Computed values

[HISS] HfO2 in Pca21, strontium incorporated on the hafnium sublattice, net spin 0 μB at charge 0 and 1 μB at charge -1 (remark: a lower electronic state was found; one charge is never the lowest (negative U); such barriers missed their lab check, and real ones can be far lower): classical thermal barrier for hole capture from the 1D configuration-coordinate model, starting charge state -1 = 0.24 eV
[r²SCAN] c-In2O3, hydrogen-carbon pair (H_i–C_O), net spin 1 μB at charge 0 and 0 μB at charge -1 (remark: one charge is never the lowest (negative U); the carrier changes its orbital on the way; such barriers missed their lab check, and real ones can be far lower): electron capture barrier E_b (classical, CCD, initial charge state q = 0) = 0.21 eV, ΔE_b for e⁻ capture (Marcus), initial charge state 0 = 0.17 eV
[DD-r²SCAN] monoclinic ZrO2 in P21/c, As on O's site, on the O site with 3 Zr neighbours at a mean 2.09 Å, net spin 1 μB at charge +6 and 0 μB at charge +5, in a metastable form at charge +5 (remark: it has rearranged away from the named sites; one charge is never the lowest (negative U); an unsure charge correction; the host also self-traps holes; such barriers missed their lab check, and real ones can be far lower): classical thermal barrier for hole capture from the 1D configuration-coordinate model, starting charge state +5 = 0.00 eV, Marcus-theory energy barrier to hole capture, initial charge +5 = 0.00 eV
[r²SCAN] zinc-blende BN, manganese incorporated on the boron sublattice, net spin 3 μB at charge +1 and 4 μB at charge 0, in a metastable form at charge +1 (remark: a lower electronic state was found; from an extrapolated curve; such barriers missed their lab check, and real ones can be far lower): classical thermal barrier for hole capture from the 1D configuration-coordinate model, starting charge state 0 = 0.42 eV